- Cl diffusion along the Σ11 (113)[1-10] symmetric tilt grain boundary in fcc Au: GGA-PBEsol (remark: the same calculation in r2SCAN missed its lab check) activation energy including any defect formation (along [1-10]) 0.89 eV, activation energy including any defect formation (along [33-2]) 1.25 eV, activation energy in the easiest direction minus the bulk's 0.01 eV, activation energy in the easiest direction minus the bulk's, plus the segregation energy -0.45 eV